DFT results

Task: estimate the r²SCAN ΔSCF on r²SCAN+rVV10 geometries result for a Cl atom (bonded to 3 Mo of the surface) of the adsorbed product of the step HfCl4 → HfCl3* + Cl* on Mo(110) (clean surface) (0.89 nm⁻² coverage) (remark: not checked against measurements; the product may have lower forms).
Answer: Cl 2p3/2 core-electron binding energy shift (ΔCEBE) relative to Cl bound to Hf in an isolated HfCl4 molecule once the adsorbate-free substrate's work function is added -2.11 eV, Cl 2p3/2 BE shift, initial-state part (adsorbate-free surface WF added, reference: Cl bonded to Hf in gas-phase HfCl4) 0.85 eV and electronic relaxation part of the work-function-corrected chlorine 2p3/2 XPS shift vs. Cl attached to Hf in HfCl4 vapour (Φ of the adsorbate-free surface added) -2.96 eV

Task: estimate the r²SCAN ΔSCF on r²SCAN+rVV10 geometries result for a Cl atom (in C3H7Cl2Si; bonded to Si, and to Cu of the surface) of reacted Si(nPr)Cl3 (split into C3H7Cl2Si (on Cu) and Cl (on Cu)) on Cu(111) (clean surface) (1.14 nm⁻² coverage) (remark: not checked against measurements; other products may be lower).
Answer: core-level Cl 2p3/2 binding-energy shift (relative to Cl bonded to Si in gaseous Si(nPr)Cl3, after adding the adsorbate-free surface's work function) -2.31 eV, initial-state part of the Cl 2p3/2 shift (relative to Cl bonded to Si in gaseous Si(nPr)Cl3, after adding the adsorbate-free surface's work function) 0.29 eV and final-state (screening) part of the Cl 2p3/2 shift (relative to Cl bonded to Si in gaseous Si(nPr)Cl3, after adding the adsorbate-free surface's work function) -2.60 eV

Q: What does RPBE ΔSCF on r²SCAN+rVV10 geometries give for a Cl atom (in Cl3Ta; bonded to Ta) of reacted TaCl5 (split into Cl3Ta (on Ni and Si) and 2 × Cl (on Si)) on bare NiSi(010), in the setting Pnma, whose b is the shortest axis (coverage 0.89 per nm²) (remark: not checked against measurements; the thin slab distorts; the surface is metastable, as it has a lower form; other products may be lower)?
A: The core-level shift (CLS) of Cl 2p3/2, after addition of the surface's pre-adsorption work function, with respect to the mean over the distinct Cl atoms bound to Ta in the free TaCl5 molecule is -2.53 eV.

Task: estimate the r²SCAN ΔSCF on r²SCAN+rVV10 geometries result for a Cl atom (in ClF, which has no bond to the surface; bonded to F) of reacted ClF3 (split into ClF (with no bond to the surface), CH3F (with CH3 from the slab, with no bond to the surface) and F (on Si)) on am-SiO2 with a surface concentration of 4.1 Si-CH3 moieties per nm² (0.69 nm⁻² coverage) (remark: not checked against measurements; one small patch, and a learned potential made the glass; other products may be lower; less sure, as electrons probably drifted into a level that the hole pulls down; a charge-transfer final state, so the main line may lie higher).
Answer: Cl 2p3/2 CLS relative to Cl coordinated to 3 F in an isolated ClF3 molecule -6.16 eV and electronic relaxation part of the chlorine 2p3/2 XPS shift, referenced to Cl attached to 3 F in ClF3 vapour -1.66 eV

Q: What does r²SCAN ΔSCF on r²SCAN+rVV10 geometries give for a Cl atom (bonded to 3 Co of the surface; one of 2 alike) of reacted AlCl3 (split into AlCl (on Co) and 2 × Cl (on Co)) on Co(0001) (clean surface) (1.19 nm⁻² coverage) (remark: not checked against measurements; other products may be lower)?
A: The Cl 2p3/2 core-electron binding energy shift (ΔCEBE) relative to Cl bound to Al in an isolated AlCl3 molecule once the adsorbate-free substrate's work function is added is -2.76 eV, the Cl 2p3/2 BE shift, initial-state part (adsorbate-free surface WF added, reference: Cl bonded to Al in gas-phase AlCl3) is 0.63 eV and the electronic relaxation part of the work-function-corrected chlorine 2p3/2 XPS shift vs. Cl attached to Al in AlCl3 vapour (Φ of the adsorbate-free surface added) is -3.39 eV.

Task: estimate the HSE06 ΔSCF on r²SCAN+rVV10 geometries result for a Cl atom (in Cl4Mo; bonded to Mo, and to Hf of the surface; Cl-Mo 2.61 Å, Cl-surface Hf 2.57 Å) of the adsorbed product of the step O-H* + MoCl5 → O-MoCl4* + HCl on monoclinic HfO2(-111) hydroxylated to 2.3 bridged and 2.3 terminal OH groups/nm² (0.76 nm⁻² coverage) (remark: not checked against measurements; the product may have lower forms).
Answer: Cl 2p3/2 binding energy shift relative to Cl bonded to H in gas-phase HCl -3.98 eV

Task: estimate the r²SCAN ΔSCF on r²SCAN+rVV10 geometries result for a Cl atom (bonded to 3 W of the surface; one of 3 alike) of reacted SiCl4 (split into ClSi (on W) and 3 × Cl (on W)) on W(110) (clean surface) (0.88 nm⁻² coverage) (remark: not checked against measurements; other products may be lower).
Answer: Cl 2p3/2 core-electron binding energy shift (ΔCEBE) relative to Cl bound to Si in an isolated SiCl4 molecule once the adsorbate-free substrate's work function is added -2.27 eV, Cl 2p3/2 BE shift, initial-state part (adsorbate-free surface WF added, reference: Cl bonded to Si in gas-phase SiCl4) 1.06 eV and electronic relaxation part of the work-function-corrected chlorine 2p3/2 XPS shift vs. Cl attached to Si in SiCl4 vapour (Φ of the adsorbate-free surface added) -3.33 eV

Task: estimate the RPBE ΔSCF on r²SCAN+rVV10 geometries result for a Cl atom (bonded to B, and to Ru of the surface; one of 3 alike) of intact adsorbed BCl3 on Ru(0001) (clean surface) (0.99 nm⁻² coverage) (remark: not checked against measurements; at best metastable, as a reacted form is lower).
Answer: Cl 2p3/2 core-electron binding energy shift (ΔCEBE) relative to Cl bound to B in an isolated BCl3 molecule once the adsorbate-free substrate's work function is added -2.62 eV

Q: What does PBEsol ΔSCF on r²SCAN+rVV10 geometries give for a Cl atom (bonded to Si; one of 2 alike) of intact adsorbed SiCl2 on bare Si(100) slab with p(2×2) dimer buckling (0.85 nm⁻² coverage) (remark: not checked against measurements; at best metastable, as a reacted form is lower)?
A: The Cl 2p3/2 binding energy shift relative to Cl bonded to Si in gas-phase SiCl2 is -1.81 eV.

Task: estimate the PBEsol ΔSCF on r²SCAN+rVV10 geometries result for a Cl atom (bonded to W, and to Ru of the surface; Cl-W 2.32 Å, Cl-surface Ru 2.41 Å) of intact adsorbed WOCl4 on bare, unpassivated (110) RuAl (1.00 nm⁻² coverage) (remark: not checked against measurements; at best metastable, as a reacted form is lower).
Answer: Cl 2p3/2 core-electron binding energy shift (ΔCEBE) relative to Cl bound to W in an isolated WOCl4 molecule once the adsorbate-free substrate's work function is added -1.93 eV

Task: estimate the HSE06 ΔSCF on r²SCAN+rVV10 geometries result for a Cl atom (bonded to Ta, and to Al of the surface; Cl-Ta 2.62 Å, Cl-surface Al 2.19 Å) of intact adsorbed TaCl5 on F-terminated amorphous Al2O3 (7.2 F nm⁻²) (0.90 nm⁻² coverage) (remark: not checked against measurements; one small patch, and a learned potential made the glass; the surface is metastable, as it has a lower form; a bond of the surface opens).
Answer: Cl 2p3/2 CLS (ref. Cl bonded to Ta in TaCl5 gas, heavy-neighbour distance 2.27 Å) -0.19 eV

Q: What does r²SCAN ΔSCF on r²SCAN+rVV10 geometries give for a Cl atom (bonded to Si, and to Ti of the surface; one of 2 alike) of intact adsorbed SiHCl3 on bare C54-TiSi2(001) (coverage 0.64 per nm²) (remark: not checked against measurements; the thin slab distorts; the surface is metastable, as it has a lower form; at best metastable, as a reacted form is lower)?
A: The Cl 2p3/2 core-electron binding energy shift (ΔCEBE) relative to Cl bound to Si in an isolated SiHCl3 molecule once the adsorbate-free substrate's work function is added is -1.71 eV, the Cl 2p3/2 BE shift, initial-state part (adsorbate-free surface WF added, reference: Cl bonded to Si in gas-phase SiHCl3) is 1.01 eV and the electronic relaxation part of the work-function-corrected chlorine 2p3/2 XPS shift vs. Cl attached to Si in SiHCl3 vapour (Φ of the adsorbate-free surface added) is -2.72 eV.

Q: What does RPBE ΔSCF on r²SCAN+rVV10 geometries give for a Cl atom (bonded to 3 Rh of the surface) of reacted AlCl3 (split into AlCl2 (on Rh) and Cl (on Rh)) on Rh(111) (clean surface) (1.01 nm⁻² coverage) (remark: not checked against measurements; other products may be lower)?
A: The Cl 2p3/2 core-electron binding energy shift (ΔCEBE) relative to Cl bound to Al in an isolated AlCl3 molecule once the adsorbate-free substrate's work function is added is -2.56 eV.

Task: estimate the r²SCAN ΔSCF on r²SCAN+rVV10 geometries result for a Cl atom (in Cl4Ta; bonded to Ta) of the adsorbed product of the step TaCl5 → TaCl4* + Cl* on Ir(111) (clean surface) (0.98 nm⁻² coverage) (remark: not checked against measurements; the product may have lower forms).
Answer: core-level shift (CLS) of Cl 2p3/2, after addition of the surface's pre-adsorption work function, with respect to the mean over the distinct Cl atoms bound to Ta in the free TaCl5 molecule -1.93 eV, initial-state part of the Cl 2p3/2 shift (relative to Cl bonded to Ta in gaseous TaCl5, the mean over its unlike such atoms, after adding the adsorbate-free surface's work function) 0.03 eV and final-state (screening) part of the Cl 2p3/2 shift (relative to Cl bonded to Ta in gaseous TaCl5, the mean over its unlike such atoms, after adding the adsorbate-free surface's work function) -1.96 eV

Task: estimate the HSE06 ΔSCF on r²SCAN+rVV10 geometries result for a Cl atom (in Cl2Hf; bonded to Hf) of reacted HfCl4 (split into Cl2Hf (on N and Si) and 2 × Cl (on Si)) on bare β-Si3N4 (10-10) surface (0.76 nm⁻² coverage) (remark: not checked against measurements; other products may be lower).
Answer: Cl 2p3/2 binding energy shift relative to Cl bonded to Hf in gas-phase HfCl4 -0.99 eV

Q: What does PBEsol ΔSCF on r²SCAN+rVV10 geometries give for a Cl atom (in Cl3Ge; bonded to Ge, and to Si of the surface) of reacted GeCl4 (split into Cl3Ge (on Co and Si) and Cl (on Co and Si)) on (111)-oriented CoSi2 with a bare surface ending in the atomic planes Si, Co, Si (0.91 nm⁻² coverage) (remark: not checked against measurements; other products may be lower)?
A: The Cl 2p3/2 core-electron binding energy shift (ΔCEBE) relative to Cl bound to Ge in an isolated GeCl4 molecule once the adsorbate-free substrate's work function is added is -2.73 eV.

Q: What does PBEsol ΔSCF on r²SCAN+rVV10 geometries give for a Cl atom (bonded to Mo) of intact adsorbed MoOCl4 on bare, unpassivated (110) NiAl (1.08 nm⁻² coverage) (remark: not checked against measurements; may be in another magnetic state; at best metastable, as a reacted form is lower; a charge-transfer final state, so the main line may lie higher)?
A: The Cl 2p3/2 core-electron binding energy shift (ΔCEBE) relative to Cl bound to Mo in an isolated MoOCl4 molecule once the adsorbate-free substrate's work function is added is -3.30 eV.

Q: What does HSE06 ΔSCF on r²SCAN+rVV10 geometries give for a Cl atom (in Cl3Zr; bonded to Zr, and to Zn of the surface; one of 2 alike) of the adsorbed product of the step O-H* + ZrCl4 → O-ZrCl3* + HCl on hydroxylated wurtzite ZnO(0001) (5.6 bridging OH/nm²) (0.92 nm⁻² coverage) (remark: not checked against measurements; the slab has an unscreened polarization field; the product may have lower forms)?
A: The Cl 2p3/2 binding energy shift relative to Cl bonded to Zr in gas-phase ZrCl4 is -4.16 eV.

Task: estimate the PBEsol ΔSCF on r²SCAN+rVV10 geometries result for a Cl atom (bonded to Hf) of intact adsorbed HfCl4 on clean surface of InGaZnO4 in the amorphous phase (0.86 nm⁻² coverage) (remark: not checked against measurements; one small patch, and a learned potential made the glass).
Answer: Cl 2p3/2 binding energy shift relative to Cl bonded to Hf in gas-phase HfCl4 -1.89 eV